Computed values

Task: estimate the rev-vdW-DF2 on r2SCAN+rVV10 geometries result for single Se atom on free-standing graphene, divacancy with 4 rim C → O substitutions (remark: r2SCAN+rVV10 missed the one such barrier measured; bonds of the sheet break open; the atom probably desorbs more easily than it passes; partly strain, at r2SCAN+rVV10's lattice constant).
Answer: permeation barrier across the sheet relative to the landing site 2.07 eV